With r²SCAN+rVV10, we obtain for NiPS3 in C2/m (remark: in its own antiferromagnetic order) a net magnetic moment μ of 0.0 μB per atom.